Computed values

Fr<sub>2</sub>KLaCl<sub>6</sub> (Fm-3m, No. 225) by r²SCAN+rVV10 => calculated electronic band gap 5.5 eV
CuGdRaSe3 (Cmcm) by HSE06 => calculated electronic band gap 1.9 eV
Au4ZnIn2Sn3 (P3m1) by HSE06 => calculated electronic band gap 0.0 eV
Ag3PtCl2F6 (C2/m) by r2SCAN => calculated electronic band gap 0.0 eV